Computed values

Formula	System	Functional	Remark	Ground-state QTAIM charge of C [e]	Bader charge on C in the core-hole state, including the charge of the hole [e]	Screening electrons gained by the adsorbate with the core hole (Bader count, which overstates charge transfer)
amorphous SiO2 with 4.1 Si-CH3 per nm²	C atom (in CH3; bonded to 3 H, and to Si of the surface) of reacted InMe3 (split into C2H6In (on O) and CH3 (on Si)), coverage 0.69 per nm²	r2SCAN on r2SCAN+rVV10 geometries	one small patch, and a learned potential made the glass; other products may be lower	-0.73	-1.44	0.21